Calculated properties

Crystal	Symmetry	System	Theory	Remark	Result
beta-Si₃N₄	-	Siᵢ defect, charge +3, spin 1/2, about Cs symmetry, nucleus: N with 4 Si at 1.77 to 1.93 Å, 1.93 Å from the atom with the most spin, mean of 2 alike	r2SCAN on HSE06 geometries	in a test radical the isotropic part was over 25% off the all-electron value	isotropic ¹⁴N hyperfine coupling a 3.98 MHz; axial ¹⁴N hyperfine coupling b (A∥ = a + 2b) 1.31 MHz
sinoite (Si₂N₂O)	-	Ge_{Si} defect, charge -1, spin 1/2, about C1 symmetry, nucleus: N with 2 Si at 1.70 Å and 1 Ge at 1.93 Å, 1.93 Å from the atom with the most spin	PBEsol on HSE06 geometries	this charge is never the stable one	isotropic ¹⁴N hyperfine coupling a 14.5 MHz; axial ¹⁴N hyperfine coupling b (A∥ = a + 2b) 1.04 MHz; quadrupole coupling eQVzz/h of ¹⁴N -2.32 MHz; net spin on the atom (in its Voronoi cell) 0.025 electrons
wurtzite AlN	P63mc	C on N's site, charge 0, spin 1/2, about Cs symmetry, nucleus: N with 4 Al at 1.89 to 1.92 Å, 3.01 Å from the atom with the most spin, mean of 2 alike	DD-PBE0 on HSE06 geometries	-	isotropic ¹⁴N hyperfine coupling a 5.49 MHz; axial ¹⁴N hyperfine coupling b (A∥ = a + 2b) 2.72 MHz; quadrupole coupling eQVzz/h of ¹⁴N 0.24 MHz; net spin on the atom (in its Voronoi cell) 0.049 electrons
wurtzite GaN	P63mc	Mg on Ga's site, charge 0, spin 1/2, about C1 symmetry, nucleus: N with 3 Ga at 1.90 to 1.91 Å and 1 Mg at 2.05 Å, with the most spin, mean of 2 alike	r2SCAN on HSE06 geometries	may not be the lowest state of this charge; the cell is far too small for this state; in a test radical the isotropic part was over 25% off the all-electron value	isotropic ¹⁴N hyperfine coupling a 2.22 MHz; axial ¹⁴N hyperfine coupling b (A∥ = a + 2b) 2.13 MHz
alpha-quartz SiO2	P3221	B on Si's site next to N on O's site, charge +1, spin 1/2, about C1 symmetry, nucleus: N with 1 O at 1.33 Å, 1 B at 1.54 Å and 1 Si at 1.89 Å, part of the defect and with the most spin	PBEsol on HSE06 geometries	-	isotropic ¹⁴N hyperfine coupling a 20.1 MHz; axial ¹⁴N hyperfine coupling b (A∥ = a + 2b) 33.1 MHz; quadrupole coupling eQVzz/h of ¹⁴N 4.92 MHz; net spin on the atom (in its Voronoi cell) 0.602 electrons